PBE predicts that Ag5AuSn2 (Pmm2, #25) has an E_f of -0.04 eV/atom. PBE+D3(BJ) predicts that NaSrIn3P4 (P-43m, #215) (under biaxial strain of +3% in the (001) plane, other dimensions fixed) (remark: doubtful: the gap is so narrow that the bands may be crossed or inverted) has a calculated band gap of 0.03 eV. r2SCAN gives cubic perovskite CsCdF3 (Pm-3m, #221) an average volume per atom of 18.1 A^3/atom. LDA gives L1₁-ordered PtCu an E_f of -0.14 eV/atom.